formula, system, theory, remark, result
alpha-quartz O2Si, "F–N defect pair (F_i–N_O), charge 0, C1 symmetry", PBEsol at r²SCAN's lattice, -, bond length N-F (at the defect) 1.429 Å
"Ru(0001), with a quarter layer of O in hcp hollows (2×2)", "N atom (bonded to 3 F, and to Ru of the surface) of intact adsorbed NF3, coverage 0.99 per nm²", r²SCAN+rVV10, "at best metastable, as a reacted form is lower", bond length N-F 1.39 Å; bond length N-Ru (to the surface) 2.19 Å; height above the adsorbate-free surface's top heavy atom 1.1 Å